rev-vdW-DF2//PBE0-D3(BJ) run on gas-phase reaction Pt(CH3)3Cp → Pt(CH3)2 + cyclo[CH(CH3)CHCHCHCH] (remark: not checked against measurements) finished: ΔH_298K of reaction = 128.2 kJ/mol
HSE06 on r²SCAN geometries run on a-InGaZnO4 obtained at a quenching rate of 270 K ps⁻¹, O atom (bonded to 3 In and 1 Ga; 3.62 Å from the defect) at an O vacancy (charge +2; the missing O was bonded to 1 In, 1 Ga and 2 Zn; nearest metals In at 2.2 Å, Ga at 2.4 Å, Zn at 2.4 Å, Zn at 2.5 Å and In at 3.6 Å) (remark: such values missed their lab check; a learned potential made the glass) finished: ¹⁷O C_Q = 2.70 MHz
LDA run on antipolar Pbca phase of Hf0.5Zr0.5O2 with Ca substituted on 3.12% of the cation sites and 1.56% of the O sites vacant for charge compensation, in-plane lattice fixed to the polar phase's (111) plane at -3% biaxial strain, most stable orientation of this phase, one Zr16Hf15CaO63 special quasirandom structure (remark: not checked against measurements) finished: computed band gap (counting any defect levels) = 3.82 eV
r²SCAN+rVV10 run on bare C54-TiSi2(001), full inhibitor layer of butylphosphonic acid (bound by BuPO3H2 → PC4H10O3* + H*), 1.57 nm² cell, 3.8 molecules per nm² (remark: this method missed its lab check on layers' densities and losses; sensitive to the site; the slab has a lower form) finished: mean reaction energy per molecule = -3.13 eV, adsorption reaction energy of the weakest-bound molecule in the layer (negative = exothermic) = -2.49 eV
RPBE ΔSCF on r²SCAN+rVV10 geometries run on clean (110)-oriented RuAl surface, surface Al atom (bonded to 6 Ru and 4 Al, and to Si of the adsorbate; 0.1 Å below the adsorbate-free surface's top heavy atom) beside reacted SiMeCl3 (split into CH3Si (on Al and Ru) and 3 × Cl (on Al and Ru)), adsorbed at a surface density of 1.00 × 10¹⁴ per cm² (remark: its lab check passed, but had no case like this; other products may be lower) finished: Al 2p3/2 CLS relative to the substrate component = 0.32 eV
r²SCAN+rVV10 run on polar o-phase (Pca21) HfO2 (001) film with 6 layers of metal ions and vacuum on both sides, polar axis along c, 1×2 supercell (52 Å²) with 2 OH⁻ adsorbed on the positive surface and 2 H⁺ on the negative surface, 2 Al substituting for Hf and 1 oxygen vacancy, dopants in the outermost cation layer of the positive polar surface (remark: not checked against measurements; includes a lasting rearrangement of the host; sensitive to the arrangement of H; the k-mesh can miss a band edge) finished: ionisation energy of the positively polarised face = 6.08 eV, ionization energy (IE) at the face with negative polarization charge = 5.96 eV, electron affinity (EA) on the face with positive polarisation charge = 1.77 eV, electron affinity χ of the negatively poled surface = 1.64 eV, computed band gap (counting any surface states) = 4.31 eV
HSE06 on r²SCAN geometries run on indium monophosphide (InP) (F-43m), As_P at the (110) APB, with an in-plane translation away from the ideal structure, q = 0 (remark: not checked against measurements; the reference site may not be converged) finished: segregation energy at the site closest to the fault plane (negative = bound) = 0.023 eV, E_seg at the most stable site near the fault, negative for binding = 0.019 eV
LAK + Boltzmann transport with a constant relaxation time run on CaBe2Ge2 (P4/nmm), r2SCAN-optimized geometry (remark: the same calculation in r2SCAN missed its lab check on Hall coefficients for a constant mean free path; so anisotropic that a polycrystal's value can lie far from the mean) finished: initial slope dρ_H/dB of the ordinary Hall resistivity for B ∥ a at 295 K (negative if electron-like) = 4.76 ×10⁻¹⁰ m³/C, low-field ordinary Hall coefficient RH at 295 K for B ∥ c = 1.28 ×10⁻¹⁰ m³/C, orientation-averaged normal Hall coefficient at 295 K (low field, negative for n-type conduction) = 3.60 ×10⁻¹⁰ m³/C
transition-state theory with Eckart tunneling on ωB97M-V//ωB97X-D3(BJ) run on gas-phase reaction RuCp2 + Si(OH)4 → Ru(OSi(OH)3)Cp + CpH, second reactant: a molecular model of a silanol, in a model with no Si-H; surface modeled: silica (remark: not checked against measurements) finished: log10(k∞/k_coll) at 100 °C = -31.8, log10(k∞/k_coll) at 200 °C = -26.1, log10(k∞/k_coll) at 300 °C = -22.5, log10(k∞/k_coll) at 400 °C = -19.9
PBEsol ΔSCF on r²SCAN+rVV10 geometries run on clean Si(100)-p(2×2) with buckled dimers, C atom (bonded to 3 H and Ga; one of 3 alike) of intact adsorbed GaMe3, adsorbed at a surface density of 0.85 × 10¹⁴ per cm² (remark: its lab check passed, but had no case like this; at best metastable, as a reacted form is lower) finished: C 1s XPS peak position on a binding-energy scale zeroed at the adsorbate-free surface's vacuum level and calibrated with one measured line = 287.44 eV
optB88-vdW//rev-vdW-DF2 run on H-loss step SiHCl* → SiCl* + H* on the ScSi(010) slab (Sc/Si-terminated, bulk cell edges c < a < b) (remark: not checked against measurements; a bond is so stretched that an adsorbate may be little more than its pieces) finished: reaction energy with each species adsorbed separately = -0.81 eV
rev-vdW-DF2 run on CHNH2* dissociation into NH2* and CH* on the Al/Rh-terminated RhAl(110) surface (remark: not checked against measurements) finished: reaction energy with each species adsorbed separately = 0.09 eV
CCSD(T)//ωB97X-D3(BJ) run on gas-phase ion-pair dissociation e⁻ + NiOBr → NiBr⁺ + O⁻ + e⁻ (remark: not checked against measurements; a ground state's spin is unsure) finished: thermodynamic energy threshold E_thr at 0 K = 11.13 eV
rev-vdW-DF2//r²SCAN+rVV10 run on bare W(110), reaction BuSH → C4H9* + S* + H* (in which further bonds part too; BuSH = butanethiol), 1.13 nm² cell (remark: r2SCAN+rVV10 missed its lab check on barriers; a lower path may exist) finished: activation barrier from the adsorbed state = 0.83 eV, ETS − E(separated reactants) = -1.04 eV
HSE06 on r²SCAN geometries run on amorphous ternary oxide containing indium and gallium in a mole ratio of 1 to 1, In atom (bonded to 6 O; 2.89 Å from the defect) at an O vacancy holding two H (charge +2; as one H on metal and a hydroxyl; the missing O was bonded to 1 In and 2 Ga; nearest metals Ga at 1.8 Å, Ga at 1.9 Å, In at 2.4 Å, Ga at 3.4 Å and In at 3.8 Å) (remark: such values missed their lab check, which had only other elements; a learned potential made the glass) finished: ¹¹⁵In quadrupolar coupling constant C_Q = 205 MHz
ωB97M-V//ωB97X-D3(BJ) run on formation of the O⁺ fragment ion from gaseous TaOCl3⁺ by neutral loss of TaCl3 (remark: not checked against measurements; a ground state's spin is unsure; spin-contaminated) finished: dissociation energy (T = 0 K) = 10.33 eV
RPBE//r²SCAN+rVV10 run on clean Co(0001) surface, reaction MoO2Br2 → MoOBr2* + O*, 0.84 nm² surface unit cell (remark: not checked against measurements) finished: ΔE_rxn (separated reactants → adsorbed products, surface annealed) = -0.30 eV
r²SCAN run on amorphous multicomponent oxide with In, Ga and Zn cations in a mole ratio of 2:1:1, O atom (bonded to 2 Ga and 1 Zn; 3.96 Å from the defect) at an O vacancy (charge +2; the missing O was bonded to 4 In; nearest metals In at 2.1 Å, In at 2.2 Å, In at 2.6 Å, In at 2.9 Å and In at 3.5 Å) (remark: not checked against measurements; a learned potential made the glass; without the cell's charged background, about 0.2 eV higher per unit of positive charge; with the core hole its sign may differ) finished: O 1s binding energy shift in the initial-state approximation, relative to the O mean in the pristine film = -0.49 eV, initial-state O 1s core-level binding energy shift relative to the same atom in the defect-free structure = 0.13 eV
r²SCAN+rVV10//rev-vdW-DF2 run on reaction acac* → CH3C(O)CHC(CH2)O* + H* on Si-terminated NiSi2(111), acac: acetylacetonate (remark: not checked against measurements) finished: reaction energy with each species adsorbed separately = -0.05 eV
HSE run on cubic gallium monophosphide, nickel replacing gallium (Ni_Ga) (remark: this method missed its lab check) finished: highest stable defect charge state = 0.00 e, lower end of the stable charge-state range = -2 e
HSE06 at r²SCAN's lattice run on monoclinic hafnium dioxide, fluorine at an interstitial site (F_i), charge -1, C1 symmetry, atom: the defect's F, with 3 Hf and 6 O as neighbours finished: highest single-atom vibrational wavenumber with all other atoms frozen = 473 cm-1
HSE run on an O vacancy near the interface of Al2O3 on Al0.25Ga0.75N(0001), 0.8 Å into the amorphous Al2O3 from interface 1, the Ga face, (0001), of Al0.25Ga0.75N against Al2O3 (remark: one site in one model; a metastable level; this method missed its lab check) finished: (+1/0) charge transition level above the VBM of Al0.25Ga0.75N = 2.32 eV
PBEsol on HSE06 geometries run on ZrSiO4 (I41/amd), vacancy of Zr, charge +1, spin 1/2, about C1 symmetry, nucleus: Si with 4 O at 1.60 to 1.70 Å, 1.7 Å from the atom with the most spin (remark: the state is in doubt; the isotropic part lacks core polarization) finished: ²⁹Si isotropic hyperfine coupling constant = 28.0 MHz, axial spin-dipolar term b of the ²⁹Si A-tensor (A∥ = a_iso + 2b) = -0.73 MHz
HSE06+rVV10 on r²SCAN+rVV10 geometries run on 1T-HfSe2 monolayer, free-standing, with one top-side Se point vacancy and one Co atom, at the site where it settles coming from above, 47 atoms per repeat unit of the sheet (remark: the spin state depends on the k-mesh) finished: E_HOMO vs. vacuum level on the side with the atom = -4.94 eV, LUMO energy referenced to vacuum at the atom-bearing face = -4.67 eV
PBEsol on r²SCAN+rVV10 geometries run on a free-standing (10-10) film of 12 cation layers cut from α (corundum, R-3c) Al2O3, indexed on a 4.8 × 4.8 × 13.0 Å cell, with 3 × (O replaced by NH) on each face per 62 Å² cell (remark: not checked against measurements) finished: surface energy γ (mean of both faces, relative to the crystal and free NH3 and H2O at 0 K) = 2.67 J/m2, energy relative to the bulk α (corundum, R-3c) phase and free NH3 and H2O at 0 K = 426.9 meV per cation, reaction energy relative to the bare film per O replaced by NH, with NH3 consumed and H2O released (negative if favorable) = 0.475 eV
scalar-relativistic PBE0 run on single gas-phase pair of neutral S and Hg atoms, lowest-energy electronic solution found, vs. two non-interacting atoms (remark: not checked against measurements) finished: interaction energy at a separation of 0.3 Å = 7517.5 eV, interaction energy at a separation of 0.35 Å = 5065.2 eV, interaction energy at a separation of 0.4 Å = 3523.7 eV, interaction energy at a separation of 0.45 Å = 2502.6 eV, interaction energy at a separation of 0.5 Å = 1817.1 eV, interaction energy at a separation of 0.6 Å = 1023.5 eV
transition-state theory on ωB97M-V//r²SCAN+rVV10 run on AlN(0001) with a mixed 3:1 NH2:NH3 termination, one group on every top Al atom, reaction NH2* + AcOH → OAc* + NH3 (AcOH = acetic acid), 1.00 nm² supercell, gas pressure 10 Pa (remark: r2SCAN+rVV10 missed its lab check on sticking probabilities; a lower path may exist; the polar slab has an unscreened field; with estimated vibrations) finished: log10 of the first-order rate constant for reaction of the adsorbed species, in s⁻¹, at 250 °C = -14.6
r²SCAN-D4/SMD//B3LYP-D4 run on aqueous cleavage of the P-O bond of [P(O)(OH)2-OP(O)2(OH)]⁻ by water, 3 further explicit waters, in pure water, an alternative to the lowest path found, dissociative path (remark: this method missed its lab check; rough, as a constrained structure stands in for a saddle) finished: effective activation Gibbs energy at 25 °C (maximum rise above the lowest preceding minimum, reactants included) = 119.5 kJ/mol
PBEsol on r²SCAN geometries run on an extra Mo atom in amorphous SiOCN with 11% H, mean over cells' lowest sites (remark: not checked against measurements; the glass is a bond-switching model; inside a band) finished: E(3+/2+) - E_VBM = -0.20 eV
RPBE//rev-vdW-DF2 run on reaction Ru(dmpd)* → Ru* + dmpd* on Ru(10-11), dmpd: 2,4-dimethylpentadienyl (remark: this method puts whole depositions too far uphill) finished: reaction energy with each species adsorbed separately = 0.01 eV
r²SCAN+rVV10 on r²SCAN geometries run on additional Al atom in F-doped silica glass (SiOF) with 7% F, q = +2, EF = Eg/2 above the VBM, average of the lowest-energy sites of all cells (remark: not checked against measurements; the glass is a bond-switching model) finished: solution energy with respect to elemental bulk Al = 2.97 eV, incorporation energy relative to an isolated Al atom = -0.77 eV
ωB97X-D3(BJ) run on gas-phase proton-transfer reaction WCl5 + HCOOH → W(HCOO)Cl4 + HCl finished: W–Cl bond distance (reacting bond, first reactant) = 2.30 Å, MBO(W–Cl) for the reacting bond in the first reactant = 1.10, W partial charge in the first reactant (Hirshfeld scheme) = 0.51 e, d(H–O) of the reacting bond in the second reactant = 0.97 Å, H–O Mayer bond order in the second reactant (reacting bond) = 0.95